PET-OMAD-S (machine-learned potential) predicts that Sn₃C₂Ge (P3m1) has an E_form of 0.70 eV atom⁻¹.
GGA-PBEsol gives SnSiO4 (Pmn21) an E_form of -2.16 eV atom⁻¹.
GGA-PBE predicts that TaWGa₆ (C2/m) has an E_form of -0.01 eV atom⁻¹.
PET-OMat-S (machine-learned potential) predicts that PtCu₄Al₅ (C2/m) has an E_form of -0.39 eV atom⁻¹.